Calculated properties

According to r2SCAN+rVV10, VTe2 (C2/m, No. 12) has a shortest V–Te bond length of 2.67 angstrom. At the r²SCAN level, Sr3Rh4Si4 (I-43m, No. 217) shows a shortest Rh–Si bond length of 2.36 angstrom and a shortest Sr–Si bond length of 3.09 angstrom. At the r²SCAN level, YCoSn (C2/m, No. 12) shows a shortest Co–Sn bond length of 2.51 angstrom and a shortest Y–Co bond length of 2.66 angstrom. At the r²SCAN level, Ni2PdSi4 (R-3m, No. 166) shows a shortest Ni–Si bond length of 2.26 angstrom and a shortest Ni–Pd bond length of 2.52 angstrom. According to r²SCAN, Sr2Ru2Ga2C (C2/m) has a shortest Ru–C bond length of 1.85 angstrom, a shortest Ru–Ga bond length of 2.47 angstrom and a shortest Sr–C bond length of 2.90 angstrom. According to r2SCAN+U, MnPtIrO6 (P-31c) has a shortest Ir–O bond length of 1.95 angstrom, a shortest Pt–O bond length of 2.00 angstrom and a shortest Mn–O bond length of 2.12 angstrom. At the r²SCAN level, Rh5Pt3 (Cmmm, No. 65) shows a shortest Rh–Pt bond length of 2.70 angstrom. According to r²SCAN, AgV2S4 (C2/m, No. 12) has a shortest V–S bond length of 2.34 angstrom and a shortest Ag–S bond length of 2.70 angstrom.